Compound  Space group  Theory  Result
Ca-Au-Zn compound CaAuZn₂  Cmcm  PET-MAD-S 1.6 (machine-learned potential)  modulus of rigidity (Hill average) 23.68 GPa; E_Hill 63.37 GPa; Hill-averaged Poisson ratio 0.338; polycrystalline longitudinal elastic wave velocity v_l 3.516 km s⁻¹; shear sound speed (polycrystalline) 1.738 km s⁻¹; Θ_D (elastic) 215.9 K
Zr2PdPt3Si4  C222  MACE-MPA-0 (machine-learned potential)  modulus of rigidity (Hill average) 53.27 GPa; E_Hill 145.4 GPa; highest Gamma-point phonon wavenumber of the calculated cell 478.3 cm⁻¹; Hill-averaged Poisson ratio 0.365; polycrystalline longitudinal elastic wave velocity v_l 4.934 km s⁻¹; shear sound speed (polycrystalline) 2.274 km s⁻¹
Hf4Se  I-42d  MACE-MPA-0 (machine-learned potential)  modulus of rigidity (Hill average) 33.29 GPa; E_Hill 92.14 GPa; stiffness matrix element C11 227.4 GPa; stiffness matrix element C12 106.6 GPa; stiffness matrix element C13 88.87 GPa; stiffness matrix element C33 179.3 GPa
copper mercury aluminum telluride CuHg₂AlTe₄  Pmn2₁  PBEsol  modulus of rigidity (Hill average) 18.15 GPa; E_Hill 48.38 GPa; Hill-averaged Poisson ratio 0.333